hybrid DFT (HSE06) run on ScPdIn2 (#63) finished: calculated energy gap = 0.00 eV
sX-LDA run on HgS (Pmmn), (100) surface, 8.4 Å film finished: calculated energy gap = 1.43 eV [experiment: bulk HgS (P3121): band gap = 2.0 eV (red form)]
hybrid DFT (HSE06) run on KCl2F (#123) finished: calculated energy gap = 4.11 eV
r2SCAN-L run on ordered GaSe0.75S0.25 (#12), atomically thin sheet, 1 layer finished: calculated energy gap = 2.36 eV
PBEsol+DMFT run on TiVS4 (#109) finished: calculated energy gap = 0.00 eV
hybrid DFT (HSE06) run on (010) LaPdGaAl2 surface (#44), 8.7 Å film finished: calculated energy gap = 0.00 eV
SCAN+rVV10 run on (11-20) KN3 surface (#166), 8.3 Å film finished: calculated energy gap = 4.33 eV
hybrid DFT (HSE06) run on YbZnSn, film, in (11-20) orientation,, about 9 Å thick, with Pb for the outermost Sn finished: calculated energy gap = 0.00 eV
DFT (r2SCAN) run on TiCo2Si (#225) finished: calculated energy gap = 0.00 eV
evGW0@r2SCAN run on In3P2Sb (#8) finished: calculated energy gap = 0.46 eV
hybrid DFT (HSE06) run on NiAs-type IrSb finished: calculated energy gap = 0.00 eV
DFT (r2SCAN) run on NaFeP (#129) finished: calculated energy gap = 0.00 eV
HSE06+D3(BJ) run on Bi2In2Sb2Te9 (#12), atomically thin sheet, 1 layer finished: calculated energy gap = 0.73 eV
WC run on (001) ScSeS surface (#12), 15.1 Å film finished: calculated energy gap = 0.60 eV
DFT (r2SCAN) run on FrRbO4 (C2/m) finished: calculated energy gap = 0.00 eV
DFT (r2SCAN) run on ZrSiO4 (#15) finished: calculated energy gap = 4.74 eV [experiment: ZrSiO4 (body-centred tetragonal, I41/amd): band gap = 6.5 eV (approximate)]